We ran transition-state theory on rev-vdW-DF2//r2SCAN+rVV10 on the reaction Hf(MeCp)2Me(OMe) → C14H19HfO* + H* (by C-H scission; Hf(MeCp)2Me(OMe) = methoxo(methyl)bis(methylcyclopentadienyl)hafnium) at a full inhibitor layer of trimethoxy(propyl)silane (bound by Si(nPr)(OMe)3 → SiC5H13O2* + CH2O* + ½ H2; 2.0 per nm²) on clean W(110) (1.48 nm² supercell, gas pressure 10 Pa) (remark: not checked against measurements; a product has no bond to the surface, and might desorb; the reference layer relaxed to a lower form; with estimated vibrations) and found that its log10 of the reverse rate constant in s⁻¹ (250 °C) is 5.0.
We ran r2SCAN on an H atom (neighbours Ga at 1.60 Å (which has 3 O), Zn at 2.22 Å (4 O); nearest O at 2.63 and 2.79 Å) at an O vacancy holding one H (charge +1; as H on metal; the missing O was bonded to 1 Ga and 3 Zn; nearest metals Ga at 1.7 Å, Zn at 2.1 Å, Zn at 2.4 Å, Zn at 2.8 Å and Zn at 3.3 Å) in amorphous multicomponent oxide with In, Ga and Zn cations in a mole ratio of 1:3:6 (remark: such values missed their lab check, which had only other elements; a learned potential made the glass) and found that its quadrupole coupling C_Q of ²H is 0.063 MHz and its field-gradient asymmetry η is 0.09.
We ran r2SCAN on sigma-9 (114)[1-10] symmetric tilt grain boundary in bcc Mo containing Ru (solute coverage of one atom per 0.84 nm²) (remark: only its sign was checked against measurements) and found that its Rice-Wang change in the work of separation per solute atom (negative if embrittling) (solute at its most stable site on either fracture surface) is 0.17 eV and its change in the work of separation per area (solute at its most stable site on either fracture surface) is 0.03 J/m².
When the gas-phase dissociation C7F8 → C7F7 (SMILES F[C](F)c1c(F)c(F)c(F)c(F)c1F) + F (parent molecule: octafluorotoluene) is calculated with PBE0-D3(BJ)//ωB97X-D3(BJ) (remark: not checked against measurements), the bond dissociation energy at 0 K is 4.81 eV.
We ran r2SCAN+rVV10//rev-vdW-DF2 on solid Zr(C4H9Se)2(C5H5)2 (C4H9Se has SMILES CC(C)(C)[Se-]) (P41212 molecular crystal, primitive cell of 4 formula units) (remark: the same calculation in rev-vdW-DF2 missed its lab check on differences between like compounds) and found that its static sublimation energy (no vibrations) is 143.6 kJ/mol and its sublimation enthalpy at 298 K is 138.0 kJ/mol.
When a surface C atom (bonded to 3 H, and to C of the adsorbate; 1.2 Å below the adsorbate-free surface's top heavy atom) beside reacted butanal (turned into C5H11O (with CH3 from the slab, on Si)) on α-cristobalite SiO2(101) slab terminated by 2.4 Me3SiO and 2.4 OH groups per nm² of surface (θ = 0.61 nm⁻²) is calculated with r2SCAN on r2SCAN+rVV10 geometries (remark: one of several forms of this termination; other products may be lower), the Bader charge of C (ground state) is 0.00 e and the Bader charge of C (with the core hole, counting its charge) is -1.09 e.
We ran transition-state theory with Eckart tunneling on ωB97M-V//ωB97X-D3(BJ) on the ligand redistribution MoO2Br2(g) + SiCl4(g) → MoO2BrCl(g) + SiBrCl3(g) (remark: not checked against measurements) and found that its log10 of the reaction probability per collision (100 °C, high-pressure limit) is -23.7, its log10 of the reaction probability per collision (200 °C, high-pressure limit) is -19.9, its log10 of the reaction probability per collision (300 °C, high-pressure limit) is -17.4 and its log10 of the reaction probability per collision (400 °C, high-pressure limit) is -15.6.
When Mo_i in B2Ti in #191 is calculated with r2SCAN (remark: not checked against measurements; may not be converged with the cell's size; it pushes an atom of Ti off its site), the solution energy (against bulk Mo) is 12.89 eV.
We ran transition-state theory on r2SCAN+rVV10 with PBEsol's prefactor on a single copper adatom at an A-type step, with its square microfacet, on Ru(0001) (remark: this method missed its lab check on barriers; the slab's magnetism may be an artefact) and found that its rate per path of descending the step by a hop (25 °C) is 33000 s⁻¹, its rate per path of descending the step by a hop (100 °C) is 1.2e+06 s⁻¹, its rate per path of descending the step by a hop (250 °C) is 7e+07 s⁻¹ and its rate per path of descending the step by a hop (400 °C) is 6.8e+08 s⁻¹.
We ran ωB97M-V/SMD//B3LYP-D4 on the wet-chemical oxidation of the germanium–tin bond in GeH3–SnH3 (GeSn cluster model) by aqueous peracetic acid (one-step oxidation, [etchant] = 1 M, 3 extra explicit H2O) (remark: this method missed its lab check; probably too high, as this functional overestimates saddles with a long O-O bond) and found that its electronic energy of the transition state relative to the separated reactants (Ge-O forms, Sn-O forms, Ge-Sn breaks and O-O breaks) is 94.0 kJ/mol.
When the reaction [C6H6N]* + TaCl5 → Cl* + [C6H6N]TaCl4 at a full inhibitor layer of aniline (bound by aniline → C6H6N* + ½ H2; 5.4 per nm²) on clean Cu(111) (1.48 nm² supercell, gas pressure 10 Pa) is calculated with transition-state theory on rev-vdW-DF2//r2SCAN+rVV10 (remark: not checked against measurements; a lower path may exist; an inhibitor lifts off the surface, over an unknown barrier; from a constrained structure, not a true saddle; the final products' energy is unknown; the top may be a constrained point on the way into the layer; with estimated vibrations), the log10 of the net rate per site in s⁻¹, ignoring competing reactions (250 °C) is -59.4, the log10 of the net rate per site in s⁻¹, ignoring competing reactions (400 °C) is -46.2 and the log10 of the net rate per site in s⁻¹, ignoring competing reactions (550 °C) is -37.8.
We ran transition-state theory on RPBE//r2SCAN+rVV10 on the etch step (*N)2(*NH)SiCl + HF(g) → (*N)2(*NH)SiF + HCl(g) (HF replacing Cl) on β-phase Si3N4 (0001) surface functionalized with NH2 at 6.0 groups/nm² and NH at 6.0 groups/nm² (in-plane cell area of 1.50 nm²) (remark: r2SCAN+rVV10 missed its lab check on barriers) and found that its log10 of the rate of crossing the barrier in s⁻¹ (from the gas at 1 Torr, per free site, 25 °C) is -14.7, its log10 of the rate of crossing the barrier in s⁻¹ (from the gas at 1 Torr, per free site, 250 °C) is -7.0, its log10 of the rate of crossing the barrier in s⁻¹ (from the gas at 1 Torr, per free site, 600 °C) is -2.8, its log10 of the rate constant of crossing the barrier in s⁻¹ (from the adsorbed state, 25 °C) is -8.8 and its log10 of the rate constant of crossing the barrier in s⁻¹ (from the adsorbed state, 250 °C) is 0.5.